| Compound | Space group | Case | Functional | Remark | Result |
|---|---|---|---|---|---|
| Si adatom on Mo/Si-terminated A15 Mo3Si(100) | - | non-reconstructed surface, lowest-γ termination | RPBE | the same calculation in r2SCAN missed its lab check on pure metals' adatoms | Em (faster of two perpendicular surface axes) 0.52 eV; activation energy of diffusion, formation plus migration (along the faster of two perpendicular surface axes, stoichiometric crystal at 300 °C) 1.18 eV; migration barrier Em along the slower of two orthogonal in-plane axes 0.52 eV; activation energy of diffusion, formation plus migration (along the slower of two perpendicular surface axes, stoichiometric crystal at 300 °C) 1.18 eV |
| molybdenum monophosphide | P-6m2 | WC-type phase, stretched in the [10-10] direction under uniaxial stress conditions | r2SCAN | - | bond distance r_Mo–P (bond with the largest elongation, ε_tensile = 12.5%) 2.561 Å; bond distance r_Mo–P (bond with the largest elongation, ε_tensile = 15%) 2.587 Å; bond distance r_Mo–P (bond with the largest elongation, ε_tensile = 17.5%) 2.610 Å; bond distance r_Mo–P (bond with the largest elongation, ε_tensile = 18.4%) 2.618 Å; bond distance r_Mo–P (bond with the largest elongation, ε_tensile = 20%) 2.633 Å; bond distance r_Mo–P (bond with the largest elongation, ε_tensile = 22.5%) 2.643 Å |
| the reaction Ir(acac)(CO)2* → Ir(CO)2* + acac* on Ir(111) precovered with 2.5 acac per nm² | - | 1.61 nm² cell, acac: acetylacetonate | rev-vdW-DF2 | this method missed its lab check on clean surfaces' barriers; DFT didn't follow the whole path | barrier height from the adsorbed reactant to the transition state 1.18 eV; saddle-point energy with respect to the gaseous reactant -0.29 eV; transition-state energy relative to that on the clean surface, both referenced to the gas phase 1.53 eV |
| clean RuAl(110) slab | - | surface Ru atom (bonded to 6 Al and 4 Ru, and to Cl of the adsorbate; 0.2 Å above the adsorbate-free surface's top heavy atom; one of 4 alike) beside intact adsorbed NbCl5, coverage 1.00 × 10¹⁴ cm⁻² | r2SCAN on r2SCAN+rVV10 geometries | at best metastable, as a reacted form is lower | Bader charge on Ru in the ground state -1.44 e; Bader atomic charge q(Ru) in the core-hole final state, hole charge counted -1.32 e |
| gaseous Ga(vinyl)3 | - | name: trivinylgallium | binary-encounter-Bethe (BEB) theory on Hartree-Fock orbitals with an ωB97M-V threshold | not checked against measurements | ⟨σ_ion v⟩ for Maxwellian electrons at kT_e = 2 eV 5.5e-16 m³/s; ⟨σ_ion v⟩ for Maxwellian electrons at kT_e = 3 eV 4.2e-15 m³/s; ⟨σ_ion v⟩ for Maxwellian electrons at kT_e = 5 eV 2.6e-14 m³/s; ⟨σ_ion v⟩ for Maxwellian electrons at kT_e = 10 eV 1.3e-13 m³/s |
| reaction Me-amd* → CH3NC(CH3)NCH2* + H* on Al-terminated θ-CuAl2(001) | - | Me-amd: N,N'-dimethylacetamidinate | RPBE//rev-vdW-DF2 | - | barrier height from the adsorbed reactant to the transition state 1.48 eV |
| bare Pnma-NiSi(010) (shortest cell edge along b) | - | C atom (in C2F3O; bonded to 3 F and C) of reacted CF3COOH (split into OH (on Si) and C2F3O (on Ni and Si)), coverage 0.89 × 10¹⁴ cm⁻² | RPBE ΔSCF on r2SCAN+rVV10 geometries | its lab check passed, but had no case like this; the thin slab distorts; the surface is metastable, as it has a lower form; other products may be lower | binding energy of the C 1s photoemission line (zero at the Fermi level, calibrated using one measured line) 290.71 eV |
| ferroelectric LiTaO3 | R3c | W on Ta's site | r2SCAN | - | QTAIM charge of the W atom with the defect in the +1 charge state 3.18 e; QTAIM charge of the W atom with the defect in the 0 charge state 2.89 e; QTAIM charge of the W atom with the defect in the -1 charge state 2.59 e; QTAIM charge of the W atom with the defect in the -2 charge state 2.33 e |